We ran DFT-r2SCAN on tetragonal Au<sub>4</sub>PtY<sub>5</sub>(101) surface (P4/mmm) (film thickness 13.9 Å) and found that its DOS within ~0.2 eV of E<sub>F</sub> is 0.599 states/eV per atom.
We ran r²SCAN+D3(BJ)-ATM on a neutral oxygen vacancy (VO) in orthorhombic AgKO<sub>2</sub> (Pmmm) (32-atom supercell, elemental reference states) and found that its E<sub>f</sub> is 1.66 eV.
We ran DFT-r2SCAN on tetragonal Fe<sub>4</sub>NiPt<sub>3</sub>(110) surface (P4/mmm) (film thickness 7.5 Å) and found that its net spin moment is 1.85 μ_B/atom.
When neutral interstitial barium (Ba<sub>i</sub>) in monoclinic Ba<sub>2</sub>CaSe<sub>4</sub>Sr (P2/m) (32-site supercell) is calculated with r²SCAN+D3(BJ) (remark: doubtful: the moment doesn't fit the electron count, so bands are partly filled on this k-mesh), the total spin moment per cell is 0.833 μB and the maximum atom-resolved spin moment is 0.128 μB.
When the (11-20) surface of RuPt2Au (R-3m) (8.3 Å film) is calculated with SOGGA, the DOS within ~0.2 eV of E<sub>F</sub> is 1.456 states/eV per atom.
We ran DFT-PBEsol on monoclinic AgInMgSe<sub>3</sub>(010) surface (Cm) (film thickness 4.2 Å) and found that its surface formation energy is 0.32 J/m2.
When triclinic MoV<sub>3</sub>W<sub>3</sub> (P-1) is calculated with DFT-PBEsol, the Θ<sub>D</sub> (elastic) is 371.3 K.
We ran vdW-DF-cx on trigonal Sb<sub>2</sub>Se (P-3m1) and found that its calculated highest occupied to lowest unoccupied eigenvalue gap is 0.000 eV.
When a (010) slab of FeLiO<sub>6</sub>Pb<sub>2</sub> (about 8 Å thick, orientation given in the ordered crystal's axes, with tin in place of the outermost lead) is calculated with DFT-HSE06, the calculated E<sub>g</sub> is 0.46 eV.
When the (110) surface of ScTa4Fe5 (P4/mmm) (8.6 Å film) is calculated with DFT-r2SCAN, the DOS within ~0.2 eV of E<sub>F</sub> is 0.829 states/eV per atom, the spin polarisation near the Fermi level is 5.13 % and the maximum atom-resolved spin moment is 2.375 μB.
When triclinic AlGa<sub>3</sub>O<sub>12</sub>Y<sub>4</sub> (P-1) is calculated with HSE06+BSE, the n(589 nm) with excitonic effects is 2.087.
We ran TM on a neutral strontium vacancy (VSr) in tetragonal GeInMg<sub>2</sub>Sr (I4mm) (25-atom supercell, elemental reference states) (remark: doubtful: it includes the strain energy of another functional's geometry) and found that its E<sub>f</sub> is 3.10 eV.
We ran PBEsol+D3(BJ) on orthorhombic MgO<sub>3</sub>Zn<sub>2</sub>(110) surface (C222<sub>1</sub>) (film thickness 12.9 Å) and found that its EA is 4.78 eV.
We ran r²SCAN+rVV10 on niobium substituting for tungsten (NbW) in monoclinic CoO<sub>6</sub>Pb<sub>2</sub>W (C2/m) (1 in every 4 substituted) (remark: not the ground state) and found that its calculated largest energy gap near the Fermi level is 0.663 eV and its calculated highest occupied to lowest unoccupied eigenvalue gap is 0.000 eV.
When a neutral Se vacancy (site 3 of 3) in Pb8S5Se3 (Pm) (32-atom cell, from the pure elements) is calculated with SevenNet-0 (machine-learned potential), the E<sub>f</sub> is 1.42 eV.
We ran DFT-HSE06 on tetragonal AgCaPdSi<sub>2</sub>(100) surface (I-4m2) (film thickness 8.4 Å) (remark: doubtful: it includes the strain energy of another functional's geometry) and found that its surface formation energy is 1.07 J/m2.
When iridium substituting for platinum (IrPt) (next to 12 Pt) in rhombohedral Pt<sub>4</sub>Rh (R-3m) (1 in every 28 substituted) is calculated with DFT (LDA) (remark: doubtful: it includes the strain energy of another functional's geometry), the substitution energy is 0.26 eV.
We ran DFT-r2SCAN on mercury substituting for indium (HgIn) in orthorhombic InO<sub>3</sub>Y (Pnma) (1 in every 8 substituted) and found that its total spin moment per cell is 1 μB and its maximum atom-resolved spin moment is 0.249 μB.
We ran DFT-HSE06 on gallium substituting for cadmium (GaCd) in orthorhombic Cd<sub>2</sub>O<sub>5</sub>Zn<sub>3</sub> (Imm2) (1 in every 6 substituted) (remark: doubtful: it includes the strain energy of another functional's geometry) and found that its substitution energy is -1.55 eV.
When orthorhombic Ba<sub>3</sub>Mg<sub>2</sub>Sr<sub>3</sub> (Immm) is calculated with DFT-PBEsol, the atomic volume is 46.6 Å^3/atom.
When a (110) slab of ORuZr<sub>3</sub> (about 9 Å thick, orientation given in the ordered crystal's axes, with titanium in place of the outermost zirconium) is calculated with DFT (LDA), the workfunction is 3.05 eV.
We ran PET-MAD-S 1.6 (machine-learned potential) on N substituting for C (site 3 of 5) in Nb2Si3C5 (P3m1) (1 in 20) and found that its substitution energy is -1.99 eV.
We ran DFT-HSE06 on tetragonal Ga<sub>3</sub>Zr<sub>5</sub> (I4/mcm) and found that its DOS within ~0.4 eV of E<sub>F</sub> is 0.804 states/eV per atom.
We ran DFT-PBEsol on tetragonal HfO<sub>6</sub>Sr<sub>2</sub>Ti (I4/m) and found that its largest normal-mode wavenumber at the simulation cell's Brillouin-zone center is 822.4 cm⁻¹.
When hexagonal As<sub>4</sub>CaPd<sub>6</sub> (P-6m2) is calculated with DFT-r2SCAN, the cell length a is 7.396 angstrom and the length of lattice vector c is 3.925 angstrom.
We ran r²SCAN+SOC on monoclinic Au<sub>2</sub>Pd<sub>8</sub>Te(100) surface (C2/m) (film thickness 20.6 Å) and found that its workfunction is 5.09 eV.
We ran r²SCAN+rVV10 on Br substituting for Cl (site 4 of 4) in Li3CuCl4 (R3m) (1 in 16) and found that its substitution energy is 0.47 eV.
When tetragonal F<sub>3</sub>Li<sub>2</sub>Rb(100) surface (I4/mmm) (film thickness 9.6 Å) is calculated with WC, the EA is 0.99 eV.
When monoclinic Se<sub>4</sub>Sn<sub>3</sub>(001) surface (C2/m) (film thickness 12.4 Å) is calculated with r²SCAN+rVV10, the surface formation energy is 0.49 J/m2.
We ran HSE12 on trigonal Ba<sub>2</sub>InPt<sub>4</sub>Sn(10-10) surface (P-3m1) (film thickness 8.0 Å) and found that its calculated E<sub>g</sub> is 0.00 eV.
We ran DFT-r2SCAN on P substituting for C in SrHfB2C2 (P-3m1) (1 in 8) and found that its DOS within ~0.4 eV of E<sub>F</sub> is 0.237 states/eV per atom.
When hexagonal IrSnU (P-62m) is calculated with DFT-r2SCAN, the net spin moment is 0.73 μ_B/atom.